Crystal & Symmetry & Functional & Elastic constant (C44) [GPa] & Elastic constant (C55) [GPa] & Elastic constant (C66) [GPa] \\
\hline
ScInTe$_3$ & #36 & r²SCAN+rVV10 & 5.3 & 20.5 & 14.0 \\